At the r2SCAN+D4 level, a nitrogen-for-oxygen substitution in monoclinic strontium lanthanum aluminum oxide (SrLa2AlO) (P2/m) (on 1 of 6 sublattice sites) shows a substitution energy of 2.79 eV.
At the OFR2 level, an antimony-for-tin substitution (site 2 of 4) in triclinic Si6CSn4Ge (P1) (on 1 of 12 sublattice sites) (remark: doubtful: it includes the strain energy of another functional's geometry) shows a substitution energy of 0.50 eV.
According to optB88-vdW, As substituting for S (4-fold site) in CaBiS2Br (C2/m) (1 in 12) (remark: doubtful: it includes the strain energy of another functional's geometry) has a substitution energy of 2.56 eV.
According to PBEsol, a lanthanum-for-strontium substitution (site 2 of 2) in trigonal strontium scandium iron oxide (Sr3ScFe2O9) (P-3m1) (on 1 of 9 sublattice sites) (remark: doubtful: the cell isn't fully relaxed) has a substitution energy of -2.51 eV.
According to r²SCAN, a nitrogen-for-oxygen substitution (3-fold site) in monoclinic strontium scandium zirconium oxide (Sr2ScZrO6) (C2/m) (on 1 of 18 sublattice sites) has a substitution energy of 5.16 eV.
At the r²SCAN level, a nickel-for-iron substitution in cubic strontium iron niobate (Sr2FeNbO6) (Fm-3m) (on 1 of 4 sublattice sites) (remark: not the ground state) shows a substitution energy of 1.73 eV.
According to SevenNet-l3i5 (machine-learned potential), F substituting for O (site 1 of 3) in YIrO5 (C2/c) (1 in 20) has a substitution energy of -1.95 eV.
According to BEEF-vdW, S substituting for Sb (site 5 of 7) in In2Ga5Sb7 (P1) (1 in 14) (remark: doubtful) has a substitution energy of -0.17 eV.